{"compound": "Cu6Zn3Al", "space_group": "P21/m", "method": "DFT-r2SCAN", "avg. Bader vol. (Cu) [Å3]": 13.2, "avg. Bader vol. (Zn) [Å3]": 12.2, "avg. Bader vol. (Al) [Å3]": 7.7}
{"compound": "TaVO4", "space_group": "P2/c", "method": "r²SCAN+U", "avg. Bader vol. (Ta) [Å3]": 9.1, "avg. Bader vol. (V) [Å3]": 8.0, "avg. Bader vol. (O) [Å3]": 12.2}
{"compound": "Ca2Ir2GaSn3", "space_group": "Cm", "method": "DFT-r2SCAN", "avg. Bader vol. (Ca) [Å3]": 13.8, "avg. Bader vol. (Ir) [Å3]": 26.4, "avg. Bader vol. (Ga) [Å3]": 18.2, "avg. Bader vol. (Sn) [Å3]": 24.5}
{"compound": "Rh4AlSi3", "space_group": "R3", "method": "DFT-r2SCAN", "avg. Bader vol. (Rh) [Å3]": 16.8, "avg. Bader vol. (Al) [Å3]": 4.8, "avg. Bader vol. (Si) [Å3]": 10.9}
{"compound": "Y2FeRh2Ir2B4", "space_group": "Fmmm", "method": "DFT-r2SCAN", "avg. Bader vol. (Y) [Å3]": 13.9, "avg. Bader vol. (Fe) [Å3]": 12.4, "avg. Bader vol. (Rh) [Å3]": 16.1, "avg. Bader vol. (Ir) [Å3]": 18.4, "avg. Bader vol. (B) [Å3]": 8.6}
{"compound": "RbYZnSe3", "space_group": "Cmcm", "method": "r²SCAN+rVV10", "avg. Bader vol. (Rb) [Å3]": 28.0, "avg. Bader vol. (Y) [Å3]": 14.9, "avg. Bader vol. (Zn) [Å3]": 14.2, "avg. Bader vol. (Se) [Å3]": 37.0}
{"compound": "C13H14MnNO3", "space_group": "C2", "method": "r²SCAN+rVV10", "avg. Bader vol. (N) [Å3]": 10.7, "avg. Bader vol. (H) [Å3]": 6.1, "avg. Bader vol. (Mn) [Å3]": 8.8, "avg. Bader vol. (C) [Å3]": 9.4, "avg. Bader vol. (O) [Å3]": 18.9}
{"compound": "Nb2Mn3Ni", "space_group": "R-3m", "method": "DFT-r2SCAN", "avg. Bader vol. (Nb) [Å3]": 15.9, "avg. Bader vol. (Mn) [Å3]": 13.1, "avg. Bader vol. (Ni) [Å3]": 14.3}
{"compound": "TiPdIn", "space_group": "P63/mmc", "method": "DFT-r2SCAN", "avg. Bader vol. (Ti) [Å3]": 12.2, "avg. Bader vol. (Pd) [Å3]": 21.1, "avg. Bader vol. (In) [Å3]": 18.9}
{"compound": "TiFeZn4", "space_group": "F-43m", "method": "DFT-r2SCAN", "avg. Bader vol. (Ti) [Å3]": 11.9, "avg. Bader vol. (Fe) [Å3]": 15.4, "avg. Bader vol. (Zn) [Å3]": 14.1}
{"compound": "La3PdAg", "space_group": "P-1", "method": "DFT-r2SCAN", "avg. Bader vol. (La) [Å3]": 27.7, "avg. Bader vol. (Pd) [Å3]": 29.4, "avg. Bader vol. (Ag) [Å3]": 32.5}
{"compound": "RhPt2Cu8", "space_group": "C2/m", "method": "DFT-r2SCAN", "avg. Bader vol. (Rh) [Å3]": 15.7, "avg. Bader vol. (Pt) [Å3]": 17.1, "avg. Bader vol. (Cu) [Å3]": 10.9}
{"compound": "BaMo2O3(PO4)(P2O7)", "space_group": "Cc", "method": "r²SCAN+U", "avg. Bader vol. (Ba) [Å3]": 25.2, "avg. Bader vol. (Mo) [Å3]": 9.2, "avg. Bader vol. (P) [Å3]": 2.8, "avg. Bader vol. (O) [Å3]": 15.7}
{"compound": "C2H2Cs2N10", "space_group": "P212121", "method": "r²SCAN+rVV10", "avg. Bader vol. (Cs) [Å3]": 35.7, "avg. Bader vol. (C) [Å3]": 5.5, "avg. Bader vol. (N) [Å3]": 13.6, "avg. Bader vol. (H) [Å3]": 2.9}
{"compound": "Ba4Bi2S", "space_group": "I4/mmm", "method": "r²SCAN+rVV10", "avg. Bader vol. (Ba) [Å3]": 32.8, "avg. Bader vol. (Bi) [Å3]": 73.9, "avg. Bader vol. (S) [Å3]": 30.6}
{"compound": "Pt5GaSi", "space_group": "P4/mmm", "method": "DFT-r2SCAN", "avg. Bader vol. (Pt) [Å3]": 17.7, "avg. Bader vol. (Ga) [Å3]": 10.5, "avg. Bader vol. (Si) [Å3]": 7.3}
{"compound": "Y2Sc4Se9", "space_group": "P-3c1", "method": "r²SCAN+rVV10", "avg. Bader vol. (Y) [Å3]": 15.2, "avg. Bader vol. (Sc) [Å3]": 10.9, "avg. Bader vol. (Se) [Å3]": 34.2}
{"compound": "Fe6RhPt", "space_group": "P4/mmm", "method": "DFT-r2SCAN", "avg. Bader vol. (Fe) [Å3]": 11.2, "avg. Bader vol. (Rh) [Å3]": 16.5, "avg. Bader vol. (Pt) [Å3]": 18.6}
{"compound": "K2AuVSe4", "space_group": "Fddd", "method": "r²SCAN+rVV10", "avg. Bader vol. (K) [Å3]": 21.6, "avg. Bader vol. (Au) [Å3]": 26.0, "avg. Bader vol. (V) [Å3]": 10.5, "avg. Bader vol. (Se) [Å3]": 35.4}
{"compound": "Cu5GaSe6", "space_group": "Fmm2", "method": "DFT-r2SCAN", "avg. Bader vol. (Cu) [Å3]": 14.4, "avg. Bader vol. (Ga) [Å3]": 14.6, "avg. Bader vol. (Se) [Å3]": 27.0}
{"compound": "SrCu3In3", "space_group": "Pmmn", "method": "DFT-r2SCAN", "avg. Bader vol. (Sr) [Å3]": 19.2, "avg. Bader vol. (Cu) [Å3]": 17.9, "avg. Bader vol. (In) [Å3]": 23.1}
{"compound": "ordered YAgTe1.5Se0.5", "space_group": "Cm", "method": "r²SCAN+rVV10", "avg. Bader vol. (Ag) [Å3]": 22.7, "avg. Bader vol. (Y) [Å3]": 15.9, "avg. Bader vol. (Te) [Å3]": 38.1, "avg. Bader vol. (Se) [Å3]": 32.4}
{"compound": "Rb2TlScF6", "space_group": "R-3", "method": "DFT-r2SCAN", "avg. Bader vol. (Rb) [Å3]": 27.0, "avg. Bader vol. (Tl) [Å3]": 28.9, "avg. Bader vol. (Sc) [Å3]": 8.1, "avg. Bader vol. (F) [Å3]": 17.0}
{"compound": "Pd2CuSi4", "space_group": "R-3m", "method": "DFT-r2SCAN", "avg. Bader vol. (Pd) [Å3]": 18.0, "avg. Bader vol. (Cu) [Å3]": 12.5, "avg. Bader vol. (Si) [Å3]": 14.4}
{"compound": "MnAl3", "space_group": "P42/mnm", "method": "DFT-r2SCAN", "avg. Bader vol. (Mn) [Å3]": 29.8, "avg. Bader vol. (Al) [Å3]": 11.7}
{"compound": "BaSrNiGe", "space_group": "R3m", "method": "r²SCAN+rVV10", "avg. Bader vol. (Ba) [Å3]": 40.7, "avg. Bader vol. (Sr) [Å3]": 39.6, "avg. Bader vol. (Ni) [Å3]": 21.5, "avg. Bader vol. (Ge) [Å3]": 30.5}
{"compound": "La3HfBi5", "space_group": "P63/mcm", "method": "r²SCAN+rVV10", "avg. Bader vol. (La) [Å3]": 24.0, "avg. Bader vol. (Hf) [Å3]": 17.3, "avg. Bader vol. (Bi) [Å3]": 36.4}
{"compound": "DyPN2", "space_group": "Pmmn", "method": "DFT-r2SCAN", "avg. Bader vol. (Dy) [Å3]": 14.2, "avg. Bader vol. (P) [Å3]": 15.2, "avg. Bader vol. (N) [Å3]": 16.3}
{"compound": "Sc2NbZn6", "space_group": "P6/mmm", "method": "DFT-r2SCAN", "avg. Bader vol. (Sc) [Å3]": 11.6, "avg. Bader vol. (Nb) [Å3]": 16.9, "avg. Bader vol. (Zn) [Å3]": 17.8}
{"compound": "A-type La2O3", "method": "DFT-r2SCAN", "avg. Bader vol. (La) [Å3]": 18.8, "avg. Bader vol. (O) [Å3]": 14.8}
{"compound": "Sc2TaCo3", "space_group": "Cmmm", "method": "DFT-r2SCAN", "avg. Bader vol. (Sc) [Å3]": 10.5, "avg. Bader vol. (Ta) [Å3]": 15.4, "avg. Bader vol. (Co) [Å3]": 18.1}
{"compound": "Pt15Zn4Sb", "space_group": "P4/mmm", "method": "DFT-r2SCAN", "avg. Bader vol. (Pt) [Å3]": 16.6, "avg. Bader vol. (Zn) [Å3]": 9.7, "avg. Bader vol. (Sb) [Å3]": 14.7}